Computed values

Task: estimate the DFT-r2SCAN result for Ba2N2Rh in I4/mmm.
Answer: imaginary dielectric function ε_2 (interband only) at 3 eV 8.2 and imaginary dielectric function ε_2 (interband only) at 5 eV 3.4

Q: What does DFT-r2SCAN give for GeSn2Y in P4/mmm?
A: The mean Bader effective charge Q_B of Y is 1.60 e, the mean Bader effective charge Q_B of Sn is -0.41 e and the mean Bader effective charge Q_B of Ge is -0.77 e.

Q: What does DFT-r2SCAN give for Fe2Pd3Pt in Cmcm?
A: The calculated E_g (with SOC) is 0.00 eV.

Q: What does r²SCAN+rVV10 give for C10H14B2Cl4N2O4Pd in P-1?
A: The electron effective mass is 1.60 mₑ.